Calculated properties

Crystal; Symmetry; Case; Method; Remark; Result
Sr₃Fe₃NbSi₂O₁₄; P321, No. 150; at 300 K; r2SCAN+U; -; "lattice thermal conductivity 1.3 W/m-K; isotopically pure lattice thermal conductivity 1.3 W/m-K; lattice thermal conductivity κL for 100 nm grains 1.3 W/m-K; lattice contribution to the thermal diffusivity 0.58 mm²/s; CV 2.28 MJ/(m³ K); heat-capacity-weighted mean anharmonic linewidth relative to frequency (%) 4.7"
BiSnBS₄; P2₁, No. 4; at 300 K; r2SCAN+rVV10; -; "median group velocity of heat-carrying phonons along the direction of lowest thermal conductivity 0.97 km/s; median lifetime of the phonons responsible for heat conduction along the hardest heat-flow direction 13 ps"
KLiTe; P4/nmm, No. 129; conduction electrons; HSE06+SOC; -; "Seebeck coefficient α for a doping density of 1e+18/cm³ at 600 K -410 μV K⁻¹; Seebeck coefficient α for a doping density of 1e+19/cm³ at 600 K -220 μV K⁻¹; Seebeck coefficient α for a doping density of 1e+20/cm³ at 600 K -77 μV K⁻¹"
Ba3AlSb3; Cmce; -; r2SCAN+rVV10; -; "Ba-projected mean phonon frequency 76 cm^-1; Al-projected mean phonon frequency 256 cm^-1; Sb-projected mean phonon frequency 94 cm^-1"
BaH₂SiP₄O₁₄; P1̄, No. 2; free holes; r2SCAN+SOC; The holes are so heavy that they may hop rather than move in bands, which the calculation assumes; "Seebeck coefficient α for a doping density of 1e+18/cm³ at 600 K 804 μV K⁻¹; Seebeck coefficient α for a doping density of 1e+19/cm³ at 600 K 606 μV K⁻¹; Seebeck coefficient α for a doping density of 1e+20/cm³ at 600 K 407 μV K⁻¹; Seebeck coefficient α for a doping density of 1e+21/cm³ at 600 K 207 μV K⁻¹"
KNa₂BN₂; I4/mmm, No. 139; at 300 K; r2SCAN meta-GGA; -; "50% quantile of the κL-weighted phonon frequency distribution 105 cm^-1; 90% quantile of the κL-weighted phonon frequency distribution 230 cm^-1"
BaCuTeO₆; P312, No. 149; -; r2SCAN and HSE06; -; "elastic modulus c11 179 GPa; elastic modulus c12 80.1 GPa; elastic modulus c13 54.5 GPa; elastic modulus c33 120 GPa; elastic modulus c44 33.8 GPa; elastic modulus c15 -17.5 GPa"
Sr₂SiS₄; P2₁/m, No. 11; conduction electrons; r2SCAN+SOC; -; "Seebeck coefficient α for a doping density of 1e+18/cm³ at 600 K -585 μV K⁻¹; Seebeck coefficient α for a doping density of 1e+19/cm³ at 600 K -388 μV K⁻¹; Seebeck coefficient α for a doping density of 1e+20/cm³ at 600 K -200 μV K⁻¹; Seebeck coefficient α for a doping density of 1e+21/cm³ at 600 K -69 μV K⁻¹"